* CuFeOSe (space group P3m1): PBE (remark: not the ground state) lattice constant a 3.481 Å, lattice constant c 5.985 Å, density 5.668 g/cm³, mean distance to the nearest neighbour 2.095 Å, shortest distance between two atoms 1.985 Å
* PdNiSi (space group P31m), platinum atom occupying a nickel lattice site, 1 in 9: PBEsol density of states within about 0.4 eV of the Fermi level 0.254 states/eV per atom
* KSbS₂(001) surface (space group C2/c), 14.6 Å film: PET-OMAD-S (machine-learned potential) surface energy 0.19 J/m2
* Be₅Zr (space group P6/mmm): LDA volume 9.9 Å³/atom
* GaNbS₂Se₂ (space group Pm), sheet, 1 layer: r²SCAN+D3(BJ) (remark: doubtful) ionization potential 5.68 eV
* ScGa₂AlN₄ (space group P3m1), neutral gallium vacancy defect (site 1 of 2), 32-atom cell, from the pure elements: revPBE (remark: doubtful: it includes the strain energy of another functional's geometry) formation energy 6.70 eV
* CdGa₄As₄S(112̄0) surface (space group R3m), 6.0 Å film: LDA electron affinity 4.71 eV
* Fe2O3 (space group R-3c): HSEsol largest spin moment on one atom 0.906 μB [observed: ordered moment = 5 μB (α, corundum, for Fe, approximate, neutron diffraction)]